First-principles data

Cs2PtBr6 (Fm-3m) by PBE → heat of formation -1.07 eV per atom
CoAl₂O₄ spinel by r2SCAN+U → volumetric mass density 4.41 g/cm3, formation energy ΔE_cp relative to the most competing phases -55 meV atom⁻¹ [measured: density 4.37 g/cm³ (cubic)]
AlGe₂O₅(OH) (P1̄, No. 2) by r2SCAN → volumetric mass density 3.95 g/cm3, formation energy ΔE_cp relative to the most competing phases 35 meV atom⁻¹, energy of cohesion 5.13 eV per atom
Cs₃Co₂Fe₃O₁₀ (I4̄2d, No. 122) by r2SCAN+U → volumetric mass density 3.95 g/cm3, formation energy ΔE_cp relative to the most competing phases 40 meV atom⁻¹
ZrOsP (P6̄2m, No. 189), compare: mixture by PBE against the same mixture → formation energy from competing phases (GGA-PBE) 14 meV atom⁻¹
Rb₃VF₅ (P6₃/mcm, No. 193) by r2SCAN+U → net magnetic moment μ 0.00 μ_B/atom
K3Mg4H12 (Im-3m) by r2SCAN → net magnetic moment μ 0.00 μ_B/atom
Rb₃FeO₅ (I4/mcm, No. 140) by r2SCAN → heat of formation -1.40 eV per atom
3R-TaS2 (R3m) by rev-vdW-DF2 → net magnetic moment μ 0.00 μ_B/atom
Li2Ag3Ni2F10 (I4/mmm) by r2SCAN+U → calculated band-gap energy 0.64 eV
Ba3Al2Si4 (P-3m1) by r2SCAN → heat of formation -0.45 eV per atom
Na₄In₃I₁₃ (P4̄3m, No. 215) by PBE → heat of formation -0.79 eV per atom
BaPtO3 (P63mc) by r2SCAN → calculated smallest valence-to-conduction band separation at the same k-point 2.42 eV
YCuS₂ (P2₁/c, No. 14) by r2SCAN → net magnetic moment μ 0.00 μ_B/atom
Th₂HfPt₃Sn₃ (Imm2, No. 44) by r2SCAN → mean atomic volume 24.6 Å3/atom
BaSr₅O₆ (P4/mmm, No. 123) by r2SCAN → heat of formation -2.92 eV per atom
LaAcMo₂N₆ (Pm, No. 6) by r2SCAN+D4 → heat of formation -1.15 eV per atom
Na₂GeO₃ (Cmc2₁, No. 36) by PBE → net magnetic moment μ 0.00 μ_B/atom
LiVOF₃ (P2₁, No. 4) by r2SCAN+U fit to orders, Monte Carlo → T_C (energy-mapping method) 24 K
PH₂Cl (P2₁, No. 4) by r2SCAN+D4 → net magnetic moment μ 0.00 μ_B/atom
Sr₄Al₂Ti₂O₁₁ (I4/mmm, No. 139) by r2SCAN → mean atomic volume 11.9 Å3/atom
CsLuO₂ (R3m, No. 160) by r2SCANh → calculated smallest valence-to-conduction band separation at the same k-point 4.51 eV, volumetric mass density 7.98 g/cm3, formation energy ΔE_cp relative to the most competing phases 28 meV atom⁻¹ [measured: CsLuO2 (phase not stated): density 7.8 g/cm³]
RbTl₂I₃ (I4/mmm, No. 139) by HSEsol → net magnetic moment μ 0.00 μ_B/atom
PrDyRh₂ (Fm3̄m, No. 225) by PBE → volumetric mass density 9.83 g/cm3, formation energy ΔE_cp relative to the most competing phases 56 meV atom⁻¹, D(E_F) 0.63 per eV per atom
La3Br2 (P-3m1) by r2SCAN+rVV10 → volumetric mass density 5.46 g/cm3, formation energy ΔE_cp relative to the most competing phases 157 meV atom⁻¹, energy of cohesion 4.26 eV per atom, D(E_F) 0.42 per eV per atom
La₄Os₃ (I4̄3d, No. 220) by PBE → mean atomic volume 25.5 Å3/atom
LiVS₂ (R3̄m, No. 166) by r2SCAN → volumetric mass density 3.19 g/cm3, energy of cohesion 4.39 eV per atom
Cu₂SiSe₃ (Cc, No. 9) by HSEsol → heat of formation -0.43 eV per atom
BaZn2P2 (I4/mmm), start: HSE06 by GW (G0W0@HSE06) → calculated band-gap energy 0.84 eV
GdPt₈Sn (Amm2, No. 38) by r2SCAN → volumetric mass density 18.38 g/cm3, formation energy ΔE_cp relative to the most competing phases 70 meV atom⁻¹, energy of cohesion 5.80 eV per atom, D(E_F) 0.74 per eV per atom
CsSrBi (P4/nmm, No. 129) by r2SCAN+rVV10 → heat of formation -0.91 eV per atom
Tl₄HgTe₃ (Iba2, No. 45) by r2SCAN+rVV10 → volumetric mass density 8.94 g/cm3, formation energy ΔE_cp relative to the most competing phases 4 meV atom⁻¹, energy of cohesion 2.50 eV per atom